Computed values

Nb$_{2}$FeCa$_{2}$O$_{8}$ (space group C2/c) was studied in r2SCAN+U, where its ratio of bulk modulus to shear modulus equals 2.65, its P-wave velocity V$_{P}$ equals 5.98 km/s, its S-wave velocity V$_{S}$ equals 3.00 km/s, its average acoustic velocity equals 3.36 km/s, its characteristic Debye temperature Θ equals 432 K and its minimum lattice thermal conductivity κ$_{min}$ equals 1.2 W/(m·K).
Within r²SCAN, FeCu (space group Cmme) is found to have an average Bader charge of Fe of 0.13 e and an average Bader charge of Cu of -0.13 e.